DFT results

According to PET-OMat-S (machine-learned potential), In2Ga3As3P2 [R3m] has a softest optical mode frequency at q = 0 (negative if unstable) of 39.62 cm^-1.

At the PBEsol level, wurtzite InN shows a softest optical mode frequency at q = 0 (negative if unstable) of 83.49 cm^-1.

According to PBEsol, NiAs-type TiS (+1.5% strain applied along the [11-20] axis) has a softest optical mode frequency at q = 0 (negative if unstable) of 251.5 cm^-1.

At the PBE level, fluorite-type NiSi2 (-2.25% [110] uniaxial strain, lateral dimensions fixed) shows a softest optical mode frequency at q = 0 (negative if unstable) of 301.6 cm^-1.